Computed values

Calculations on hexagonal NaCaLuH6 in P-6, #174 (2.5 GPa) with r2SCAN+rVV10 yield a calculated bandgap energy of 3.59 eV. Calculations on tetragonal LaSb2B2N in I4/mmm, #139 with DFT-LDA (remark: doubtful: it includes the strain energy of another functional's geometry) yield an E_form of -0.15 eV/atom. With HSEsol+SOC, we obtain for tetragonal La2NiZnC in P4/mmm, #123 a DOS within ~0.4 eV of E_F of 0.644 states/eV per atom. With PET-OMat-S (machine-learned potential), we obtain for Cu4Zn2Ge2Se5S3 in P1 an E_form of -0.39 eV/atom. With DFT (PBEsol), we obtain for tetragonal FePtPdNi5 in P4/mmm, #123 a transverse elastic wave velocity in the polycrystal of 2.909 km/s and a Debye temperature Θ_D from the average sound velocity of 426.5 K. With LAK, we obtain for trigonal RbHgBiBr6 in P312, #149 (remark: doubtful: it includes the strain energy of another functional's geometry) an E_form of -1.11 eV/atom. Calculations on hexagonal Pt5In in P-62m, #189 ((0001) biaxial strain, ε = +0.8%) with DFT (PBEsol) yield a V/N of 15.8 Å³/atom. With HSE12, we obtain for orthorhombic Ti3Ag5 in Amm2, #38 (remark: doubtful) a Γ-point frequency of the computational cell's topmost phonon branch of 221.2 1/cm and a mixing enthalpy (reference states: Ti and Ag, both in space group P63/mmc) of 104.9 meV atom⁻¹.